Computed values

When LiLa2AgO4 in P4/mmm is calculated with r2SCANh, the calculated band gap is 1.9 eV. When 3R-tantalum disulfide is calculated with vdW-DF3-opt2, the calculated band gap is 0.0 eV. When ZrRhSb in Pnma is calculated with r2SCAN, the calculated band gap is 0.0 eV. When InAl(BO3)2 in R-3 is calculated with DD-r2SCANH with spin-orbit coupling, the calculated band gap is 7.8 eV.